First-principles data

compound; symmetry; case; theory; remark; result
diamond cubic Si; Fd-3m; interstitial Cl, net spin 0 μB at charge +1 and 1 μB at charge 0; DD-r2SCAN; "from an extrapolated curve; such barriers missed their lab check, and real ones can be far lower"; classical electron capture barrier at charge +1 from the configuration coordinate diagram 0.11 eV
InGaZnO4; P2/m; vacancy of Zn, with its cations ordered, net spin 1 μB at charge -1 and 0 μB at charge -2; HISS; "one charge is never the lowest (negative U); from an extrapolated curve; such barriers missed their lab check, and real ones can be far lower"; Eb,p (classical, CC diagram, q = -2 before capture) 0.06 eV
4H-SiC; -; O substituting for C, hexagonal C site, spin moment 0 μB in charge state +2 and 1 μB in charge state +1; DD-r2SCAN; such barriers missed their lab check, and real ones can be far lower; "Eb,p (classical, CC diagram, q = +1 before capture) 1.98 eV; Marcus activation energy for hole capture by the defect in charge state +1 0.93 eV"
monoclinic HfO2; P21/c; interstitial H next to interstitial N, net spin 1 μB at charge +1 and 0 μB at charge 0, in a metastable form at charge 0; DD-r2SCAN; "one charge is never the lowest (negative U); such barriers missed their lab check, and real ones can be far lower"; "classical electron capture barrier at charge +1 from the configuration coordinate diagram 1.12 eV; ΔEb for e⁻ capture (Marcus), initial charge state +1 0.98 eV"
beta-Ga2O3; -; Te substituting for O, O site in a shell of 3 Ga, mean radius 1.91 Å, charge states +5 and +4 with net moments of 1 μB and 0 μB respectively; HISS; "it has rearranged away from the named sites; one charge is never the lowest (negative U); the same atoms are lower as another defect; an unsure charge correction; such barriers missed their lab check, and real ones can be far lower"; "classical electron capture barrier at charge +5 from the configuration coordinate diagram 1.64 eV; ΔEb for e⁻ capture (Marcus), initial charge state +5 0.91 eV"
wurtzite AlN; #186; defect pair of an Al monovacancy and Y substituting for Al, spin-polarized, total moment 3 μB at charge state 0 and 2 μB at charge state -1; hybrid DFT (HSE06); "the spin is unsure; such barriers missed their lab check, and real ones can be far lower"; "Eb,p (classical, CC diagram, q = -1 before capture) 0.77 eV; Marcus activation energy for hole capture by the defect in charge state -1 0.66 eV"
α-Al2O3; -; interstitial O, spin-polarized, total moment 2 μB at charge state +2 and 1 μB at charge state +1; DFT (r2SCAN); "the same atoms are lower as another defect; the spin is unsure; one charge would lose its carrier to a band; from an extrapolated curve; such barriers missed their lab check, and real ones can be far lower"; "Eb,p (classical, CC diagram, q = +1 before capture) 0.42 eV; Marcus activation energy for hole capture by the defect in charge state +1 0.43 eV"
alpha-quartz SiO2; P3221; P on O's site, net spin 1 μB at charge 0 and 0 μB at charge -1; DFT (r2SCAN); such barriers missed their lab check, and real ones can be far lower; "classical electron capture barrier at charge 0 from the configuration coordinate diagram 0.66 eV; ΔEb for e⁻ capture (Marcus), initial charge state 0 0.63 eV; Marcus activation energy for hole capture by the defect in charge state -1 2.43 eV"
diamond-cubic Ge; Fd-3m; Co on Ge's site, net spin 1 μB at charge 0 and 2 μB at charge -1; DFT (r2SCAN); "may be a broken-symmetry spin state; depends on the cell's size; the carrier changes its orbital on the way; from an extrapolated curve; such barriers missed their lab check, and real ones can be far lower"; classical electron capture barrier at charge 0 from the configuration coordinate diagram 0.54 eV
β-Si3N4; P63/m; Si on N's site next to a vacancy of N, on the N site with 3 Si neighbours at a mean 1.73 Å and the N site with 3 Si neighbours at a mean 1.74 Å, net spin 1 μB at charge +1 and 0 μB at charge 0, in a metastable form at charge 0; DFT (r2SCAN); such barriers missed their lab check, and real ones can be far lower; "classical electron capture barrier at charge +1 from the configuration coordinate diagram 2.33 eV; ΔEb for e⁻ capture (Marcus), initial charge state +1 1.93 eV; Marcus activation energy for hole capture by the defect in charge state 0 0.09 eV"
hexagonal La2O3; -; Mn substituting for La, spin-polarized, total moment 1 μB at charge state +3 and 2 μB at charge state +2; DD-r2SCAN; "the spin is unsure; may be a broken-symmetry spin state; the host also self-traps holes; such barriers missed their lab check, and real ones can be far lower"; "Eb,p (classical, CC diagram, q = +2 before capture) 0.00 eV; Marcus activation energy for hole capture by the defect in charge state +2 0.00 eV"
zinc-blende SiGe; #216; Co substituting for Si, ordered compound, not a random alloy, M_tot(q = 0) = 1 μB, M_tot(q = -1) = 2 μB; DFT (r2SCAN); "may be a broken-symmetry spin state; from an extrapolated curve; such barriers missed their lab check, and real ones can be far lower"; classical electron capture barrier at charge 0 from the configuration coordinate diagram 0.74 eV
α-GaN; -; Ir substituting for Ga, spin-polarized, total moment 0 μB at charge state +2 and 1 μB at charge state +1; DFT (r2SCAN); "from an extrapolated curve; such barriers missed their lab check, and real ones can be far lower"; classical electron capture barrier at charge +2 from the configuration coordinate diagram 0.33 eV
monoclinic ZrO2; P21/c; vacancy of O, on the O site with 3 Zr neighbours at a mean 2.09 Å, net spin 1 μB at charge +1 and 0 μB at charge 0, in a metastable form at charge 0; DD-r2SCAN; such barriers missed their lab check, and real ones can be far lower; "classical electron capture barrier at charge +1 from the configuration coordinate diagram 0.11 eV; ΔEb for e⁻ capture (Marcus), initial charge state +1 0.08 eV"
bixbyite In2O3; -; Mo substituting for In, In site in a shell of 6 O, mean radius 2.19 Å, charge states +3 and +2 with net moments of 0 μB and 1 μB respectively; HISS; "the host also self-traps holes; such barriers missed their lab check, and real ones can be far lower"; "Eb,p (classical, CC diagram, q = +2 before capture) 0.18 eV; Marcus activation energy for hole capture by the defect in charge state +2 0.15 eV"
HfZrO4; #7; Mg substituting for Hf, spin state with total moment 1 μB for defect charge +1 and 0 μB for defect charge 0, metastable form of the defect at charge 0; HISS; "the same atoms are lower as another defect; the host also self-traps holes; such barriers missed their lab check, and real ones can be far lower"; "Eb,p (classical, CC diagram, q = 0 before capture) 0.01 eV; Marcus activation energy for hole capture by the defect in charge state 0 0.01 eV"